amorphous indium gallium zinc oxide with an atomic ratio of In:Ga:Zn = 1:1:2, O atom (neighbours Ga at 1.81 Å (which has 4 O), Zn at 1.95 Å (4 O), In at 2.06 Å (4 O); 2.77 Å from the defect) at an O vacancy with one H 3.1 Å away (charge 0; as H on metal; the missing O was bonded to 2 Ga and 1 Zn; the metals nearest to the vacant site are In at 1.9 Å, Zn at 2.2 Å, Ga at 2.7 Å, In at 3.0 Å and Ga at 3.1 Å)
functional: HSE06 on r2SCAN geometries
remark: not checked against measurements; a learned potential made the glass; it may ionize in a larger cell; this form is never the stable one in HSE06
isotropic ¹⁷O hyperfine coupling: -70.4 MHz
principal ¹⁷O hyperfine value (smallest in size): -56.1 MHz
principal ¹⁷O hyperfine value (middle in size): -56.4 MHz
principal ¹⁷O hyperfine value (largest in size): -98.8 MHz

amorphous In-Ga-Zn oxide (In:Ga:Zn = 1:3:2), O atom (neighbours Ga at 1.82 Å (which has 3 O), Ga at 1.89 Å (4 O), Zn at 2.00 Å (3 O); 2.74 Å from the defect) with the most spin in its sphere at an O vacancy with one H 4.2 Å away (charge 0; as H on metal; the missing O was bonded to 2 In and 1 Ga; the metals nearest to the vacant site are Ga at 1.9 Å, Zn at 1.9 Å, Zn at 2.3 Å, In at 3.1 Å and Ga at 3.8 Å)
functional: HSE06 on r2SCAN geometries
remark: not checked against measurements; a learned potential made the glass; this form is never the stable one in HSE06
isotropic ¹⁷O hyperfine coupling: -69.0 MHz
principal ¹⁷O hyperfine value (smallest in size): -47.0 MHz
principal ¹⁷O hyperfine value (middle in size): -48.0 MHz
principal ¹⁷O hyperfine value (largest in size): -111 MHz

amorphous indium gallium zinc oxide with an atomic ratio of In:Ga:Zn = 1:1:4, O atom (neighbours Ga at 1.87 Å (which has 3 O), Zn at 1.95 Å (4 O), Zn at 1.95 Å (4 O); 3.22 Å from the defect) at an O vacancy with one H 2.5 Å away (charge 0; as H on metal; the missing O was bonded to 1 In, 1 Ga and 2 Zn; the metals nearest to the vacant site are Ga at 1.8 Å, Zn at 2.1 Å, In at 2.4 Å, Zn at 2.5 Å and Ga at 3.3 Å)
functional: r²SCAN
remark: not checked against measurements; a learned potential made the glass; this form is never the stable one in HSE06
isotropic ¹⁷O hyperfine coupling: -48.0 MHz
principal ¹⁷O hyperfine value (smallest in size): -34.3 MHz
principal ¹⁷O hyperfine value (middle in size): -34.6 MHz
principal ¹⁷O hyperfine value (largest in size): -75.0 MHz

low-density a-InGaZnO4 (ρ = 5.53 g/cm³), O atom (neighbours In at 2.07 Å (which has 4 O), In at 2.13 Å (5 O), In at 2.13 Å (5 O); 2.58 Å from the defect) at an O vacancy with one H 3.2 Å away (charge 0; as H on metal; the missing O was bonded to 3 In and 1 Ga; the metals nearest to the vacant site are In at 1.9 Å, Zn at 2.1 Å, In at 2.3 Å, Ga at 3.0 Å and Ga at 3.5 Å)
functional: HSE06 on r2SCAN geometries
remark: not checked against measurements; a learned potential made the glass; this form is never the stable one in HSE06
isotropic ¹⁷O hyperfine coupling: -103 MHz
principal ¹⁷O hyperfine value (smallest in size): -91.0 MHz
principal ¹⁷O hyperfine value (middle in size): -92.0 MHz
principal ¹⁷O hyperfine value (largest in size): -125 MHz

Ga-Zn-O in the amorphous phase (Ga:Zn at. ratio 1:2), O atom (neighbours Ga at 1.81 Å (which has 4 O), Zn at 1.91 Å (3 O), Zn at 1.93 Å (4 O); 3.91 Å from the defect) at an O vacancy holding one H (charge 0; as H on metal; the missing O was bonded to 1 Ga and 3 Zn; nearest metals Ga at 2.0 Å, Zn at 2.0 Å, Zn at 2.3 Å, Zn at 2.4 Å and Ga at 3.6 Å)
functional: LAK on r2SCAN geometries
remark: not checked against measurements; a learned potential made the glass; this form is never the stable one in HSE06
isotropic ¹⁷O hyperfine coupling: -36.2 MHz
principal ¹⁷O hyperfine value (smallest in size): -28.9 MHz
principal ¹⁷O hyperfine value (middle in size): -29.1 MHz
principal ¹⁷O hyperfine value (largest in size): -50.6 MHz

Ga-Zn-O in the amorphous phase (Ga:Zn at. ratio 5:1), O atom (neighbours Ga at 1.87 Å (which has 4 O), Ga at 1.95 Å (5 O), Ga at 2.00 Å (4 O); 1.79 Å from the defect) at an O vacancy with one H 2.9 Å away (charge 0; as H on metal; the missing O was bonded to 3 Ga; the metals nearest to the vacant site are Ga at 1.7 Å, Ga at 1.8 Å, Ga at 2.2 Å, Ga at 3.4 Å and Ga at 3.4 Å)
functional: HSE06 on r2SCAN geometries
remark: not checked against measurements; a learned potential made the glass; this form is never the stable one in HSE06
isotropic ¹⁷O hyperfine coupling: -68.5 MHz
principal ¹⁷O hyperfine value (smallest in size): -55.0 MHz
principal ¹⁷O hyperfine value (middle in size): -55.8 MHz
principal ¹⁷O hyperfine value (largest in size): -94.7 MHz

In-Ga-O in the amorphous phase (In:Ga at. ratio 1:2), O atom (neighbours Ga at 1.85 Å (which has 4 O), Ga at 1.86 Å (5 O), In at 2.20 Å (4 O); 3.64 Å from the defect) at an O vacancy holding one H (charge 0; as H on metal; the missing O was bonded to 1 In and 3 Ga; nearest metals Ga at 1.4 Å, Ga at 2.2 Å, In at 2.3 Å, Ga at 2.7 Å and Ga at 3.3 Å)
functional: HSE06 on r2SCAN geometries
remark: not checked against measurements; a learned potential made the glass; it may ionize in a larger cell; this form is never the stable one in HSE06
isotropic ¹⁷O hyperfine coupling: -78.1 MHz
principal ¹⁷O hyperfine value (smallest in size): -71.2 MHz
principal ¹⁷O hyperfine value (middle in size): -71.5 MHz
principal ¹⁷O hyperfine value (largest in size): -91.7 MHz

amorphous In-Ga-Zn oxide (In:Ga:Zn = 1:2:1), O atom (neighbours Ga at 1.84 Å (which has 3 O), Zn at 1.88 Å (4 O), In at 2.04 Å (6 O); 3.01 Å from the defect) at an O vacancy holding one H (charge 0; as H on metal; the missing O was bonded to 2 Ga and 1 Zn; nearest metals Zn at 1.7 Å, Ga at 1.9 Å, Ga at 1.9 Å, Ga at 3.1 Å and Zn at 3.3 Å)
functional: HSE06 on r2SCAN geometries
remark: not checked against measurements; a learned potential made the glass; it may ionize in a larger cell; this form is never the stable one in HSE06
isotropic ¹⁷O hyperfine coupling: -85.0 MHz
principal ¹⁷O hyperfine value (smallest in size): -76.0 MHz
principal ¹⁷O hyperfine value (middle in size): -77.0 MHz
principal ¹⁷O hyperfine value (largest in size): -102 MHz

Ga-Zn-O in the amorphous phase (Ga:Zn at. ratio 1:5), O atom (neighbours Zn at 1.92 Å (which has 4 O), Zn at 1.93 Å (4 O), Zn at 2.00 Å (4 O), Zn at 2.03 Å (3 O); 6.33 Å from the defect) at an O vacancy holding one H (charge 0; as H on metal; the missing O was bonded to 2 Ga and 1 Zn; nearest metals Ga at 1.9 Å, Ga at 2.1 Å, Zn at 2.5 Å, Zn at 2.8 Å and Zn at 2.8 Å)
functional: LAK on r2SCAN geometries
remark: not checked against measurements; a learned potential made the glass; it may ionize in a larger cell; this form is never the stable one in HSE06
isotropic ¹⁷O hyperfine coupling: -72.0 MHz
principal ¹⁷O hyperfine value (smallest in size): -63.9 MHz
principal ¹⁷O hyperfine value (middle in size): -64.1 MHz
principal ¹⁷O hyperfine value (largest in size): -88.0 MHz

In-Ga-O in the amorphous phase (In:Ga at. ratio 1:5), O atom (neighbours Ga at 1.86 Å (which has 5 O), In at 2.06 Å (6 O), In at 2.06 Å (3 O); 3.83 Å from the defect) at an O vacancy (charge +1; the missing O was bonded to 1 In and 2 Ga; nearest metals In at 2.1 Å, Ga at 2.2 Å, Ga at 2.4 Å, Ga at 2.8 Å and Ga at 2.8 Å)
functional: HSE06 on r2SCAN geometries
remark: not checked against measurements; a learned potential made the glass; this form is never the stable one in HSE06
isotropic ¹⁷O hyperfine coupling: -74.7 MHz
principal ¹⁷O hyperfine value (smallest in size): -62.7 MHz
principal ¹⁷O hyperfine value (middle in size): -63.0 MHz
principal ¹⁷O hyperfine value (largest in size): -98.4 MHz

In-Zn-O in the amorphous phase (In:Zn at. ratio 1:2), O atom (neighbours Zn at 1.97 Å (which has 4 O), Zn at 2.04 Å (4 O), Zn at 2.04 Å (4 O), In at 2.26 Å (5 O); 2.97 Å from the defect) at an O vacancy with one H 2.4 Å away (charge 0; as H on metal; the missing O was bonded to 2 In and 1 Zn; the metals nearest to the vacant site are In at 1.8 Å, Zn at 1.8 Å, In at 2.4 Å, In at 3.1 Å and Zn at 3.7 Å)
functional: HSE06 on r2SCAN geometries
remark: not checked against measurements; a learned potential made the glass; this form is never the stable one in HSE06
isotropic ¹⁷O hyperfine coupling: -43.8 MHz
principal ¹⁷O hyperfine value (smallest in size): -28.6 MHz
principal ¹⁷O hyperfine value (middle in size): -28.7 MHz
principal ¹⁷O hyperfine value (largest in size): -74.3 MHz

amorphous In-Ga-Zn oxide (In:Ga:Zn = 5:1:6), O atom (neighbours Zn at 1.94 Å (which has 4 O), Zn at 1.96 Å (4 O), In at 2.10 Å (6 O); 3.28 Å from the defect) at an O vacancy holding one H (charge 0; as H on metal; the missing O was bonded to 2 In and 2 Zn; nearest metals In at 1.7 Å, In at 2.1 Å, Zn at 2.5 Å, Zn at 2.7 Å and Zn at 2.9 Å)
functional: HSE06 on r2SCAN geometries
remark: not checked against measurements; a learned potential made the glass; it may ionize in a larger cell; this form is never the stable one in HSE06
isotropic ¹⁷O hyperfine coupling: -32.0 MHz
principal ¹⁷O hyperfine value (smallest in size): -23.8 MHz
principal ¹⁷O hyperfine value (middle in size): -23.9 MHz
principal ¹⁷O hyperfine value (largest in size): -48.3 MHz